Computed values

AgCo3 (space group P-6m2) by r2SCAN -> magnetic moment 1.34 μ_B/atom
HfSi2O6 (space group C222) by PBE -> me* 0.59 m_e
GdNbV4 (space group P-3m1) by PBE+U -> magnetic moment 1.23 μ_B/atom
W2In2GaC (space group Amm2) by PBEsol -> calculated E_gap 0.00 eV
GaBP2 (space group P3m1), -2% axial strain in the [0001] direction by revPBE -> strain energy per atom 5.841 meV per atom, uniaxial stress (tension positive) -5.648 GPa
TiO2 (space group P6_222) by PBEsol -> calculated minimum direct band gap 3.515 eV; vs lab value: TiO2 (anatase, I41/amd): smallest direct gap 3.5 eV
NiAs-type SnIr (space group P6_3/mmc) by CHGNet 0.3.0 (machine-learned potential) (remark: without LO-TO splitting) -> highest-frequency Γ mode without LO–TO splitting 128 1/cm
rock-salt HfC by PBE -> mean atomic volume 12.6 Å3/atom
RuPd3 (space group Pm-3m) by r2SCAN -> mean atomic volume 14.6 Å3/atom
CuGa (space group P3m1) by PBE -> E_f 0.03 eV per atom
AlRuBi2O6 (space group P4/mmm) by MACE-MPA-0 (machine-learned potential) -> compression modulus 182 GPa
In4YN5 (space group I4/m), -0.75% (001) biaxial strain by mBJ -> me* 0.18 m_e